Calculated properties

Q: What does ωB97X-D3(BJ) give for gaseous GaF(OH)⁻ (singlet, anion of: fluoro(hydroxo)gallium)?
A: The vibrational zero-point energy is 0.386 eV.

Q: What does ωB97X-D3(BJ) give for gaseous MoO(NMe2)⁺ (triplet, cation of: (dimethylamido)oxomolybdenum)?
A: The vibrational zero-point energy is 2.322 eV.

Q: What does ωB97X-D3(BJ) give for gaseous In(NH2)⁺ (doublet, cation of: amidoindium)?
A: The vibrational zero-point energy is 0.591 eV.

Q: What does ωB97X-D3(BJ) give for gaseous HfF4(C2H4) (name: (ethylene)tetrafluorohafnium)?
A: The vibrational zero-point energy is 1.678 eV.

Q: What does ωB97X-D3(BJ) give for gaseous FNO (name: nitrosyl fluoride)?
A: The vibrational zero-point energy is 0.209 eV.

Task: estimate the ωB97X-D3(BJ) result for gaseous IrOBr3⁻ (doublet, anion of: tribromooxoiridium).
Answer: vibrational zero-point energy 0.138 eV, lowest vibrational frequency in the harmonic approximation 50 1/cm and largest harmonic wavenumber 962 1/cm

Q: What does ωB97X-D3(BJ) give for gaseous Mo(NtBu)(NH2)2⁻ (doublet, anion of: diamido(tert-butylimido)molybdenum)?
A: The vibrational zero-point energy is 4.723 eV.

Q: What does ωB97X-D3(BJ) give for gaseous HfHF⁺ (doublet, cation of: fluorohydridohafnium)?
A: The vibrational zero-point energy is 0.195 eV.